DFT results

Compound & Symmetry & Case & Functional & Remark & Result \\
\hline
CuZr2S4 & Fd-3m & r2SCAN structure & DFT-HSE06 & - & product ρλ of resistivity and mean free path (constant mean free path) 22.4 ×10⁻¹⁶ Ω m² \\
Heusler Cu₂ZrAl & - & - & RPBE & not checked against measurements & product ρλ of resistivity and mean free path (constant mean free path) 12.6 ×10⁻¹⁶ Ω m² \\
Ti₈C₅ & R3̄m, #166 & r2SCAN structure & DFT-HSE06 & - & product ρλ of resistivity and mean free path (constant mean free path, along a) 33.4 ×10⁻¹⁶ Ω m²; product ρλ of resistivity and mean free path (constant mean free path, along c) 39.2 ×10⁻¹⁶ Ω m²; product ρλ of resistivity and mean free path (constant mean free path, from the conductivity's mean over directions) 35.2 ×10⁻¹⁶ Ω m² \\
BaPdSn₃ & I4mm, #107 & r2SCAN structure & r2SCAN + SOC & - & product ρλ of resistivity and mean free path (constant mean free path, along a) 18.6 ×10⁻¹⁶ Ω m²; product ρλ of resistivity and mean free path (constant mean free path, along c) 26.1 ×10⁻¹⁶ Ω m²; product ρλ of resistivity and mean free path (constant mean free path, from the conductivity's mean over directions) 20.6 ×10⁻¹⁶ Ω m² \\
NaAlSi & P4/nmm, #129 & r2SCAN structure & LAK & - & product ρλ of resistivity and mean free path (constant mean free path, along a) 77.7 ×10⁻¹⁶ Ω m²; product ρλ of resistivity and mean free path (constant mean free path, along c) 1150 ×10⁻¹⁶ Ω m²; product ρλ of resistivity and mean free path (constant mean free path, from the conductivity's mean over directions) 113 ×10⁻¹⁶ Ω m² \\
K₃Au₅Pb & Imma, #74 & r2SCAN structure, axes a < c < b & DFT-HSE06 & - & product ρλ of resistivity and mean free path (constant mean free path, along a) 25.7 ×10⁻¹⁶ Ω m²; product ρλ of resistivity and mean free path (constant mean free path, along b) 83.7 ×10⁻¹⁶ Ω m²; product ρλ of resistivity and mean free path (constant mean free path, along c) 60.7 ×10⁻¹⁶ Ω m²; product ρλ of resistivity and mean free path (constant mean free path, from the conductivity's mean over directions) 44.6 ×10⁻¹⁶ Ω m² \\
CaRh₂Ge₂ & I4/mmm, #139 & - & DFT-PBEsol & not checked against measurements & product ρλ of resistivity and mean free path (constant mean free path, along a) 21.3 ×10⁻¹⁶ Ω m²; product ρλ of resistivity and mean free path (constant mean free path, along c) 13.5 ×10⁻¹⁶ Ω m²; product ρλ of resistivity and mean free path (constant mean free path, averaged over directions) 17.9 ×10⁻¹⁶ Ω m² \\
LaNi4Si & Cmmm & r2SCAN structure, axes c < a < b & DFT-HSE06 & - & product ρλ of resistivity and mean free path (constant mean free path, along a) 19.5 ×10⁻¹⁶ Ω m²; product ρλ of resistivity and mean free path (constant mean free path, along b) 11.1 ×10⁻¹⁶ Ω m²; product ρλ of resistivity and mean free path (constant mean free path, along c) 12.5 ×10⁻¹⁶ Ω m²; product ρλ of resistivity and mean free path (constant mean free path, from the conductivity's mean over directions) 13.6 ×10⁻¹⁶ Ω m² \\